Simulation summary

Formula & Space group & Method & Result \\
\hline
C$_{2}$H$_{6}$N$_{4}$O & P2$_{1}$/c & r2SCAN+rVV10 & electrons per atom (filled shells, C 2p) 1.9; band centre from the valence band top (filled shells, C 2p) -5.20 eV; electrons per atom (filled shells, H 1s) 0.5; band centre from the valence band top (filled shells, H 1s) -7.64 eV; electrons per atom (filled shells, O 2p) 4.8; band centre from the valence band top (filled shells, O 2p) -2.94 eV \\
Mg$_{2}$ZrPd$_{2}$ & Cmmm & r²SCAN & electrons per atom (filled shells, Zr 4d) 3.0; band centre from the Fermi level (filled shells, Zr 4d) -2.32 eV; electrons per atom (filled shells, Pd 4d) 9.4; band centre from the Fermi level (filled shells, Pd 4d) -3.60 eV \\
InGa4S7 & Pmn21 & r2SCAN+rVV10 & electrons per atom (filled shells, S 3p) 4.6; band centre from the valence band top (filled shells, S 3p) -2.77 eV \\
Ba$_{2}$Co$_{2}$PaO$_{6}$ & R-3m & r2SCAN+U & electrons per atom (filled shells, Pa 5f) 1.6; band centre from the valence band top (filled shells, Pa 5f) -3.01 eV; electrons per atom (filled shells, O 2p) 5.0; band centre from the valence band top (filled shells, O 2p) -3.50 eV \\